With PBE, we obtain for orthorhombic GeSn$_{2}$SiO$_{8}$ [Imm2] a mean nearest-neighbour (NN) distance of tin for a coordination number of 6 of 2.062 Å.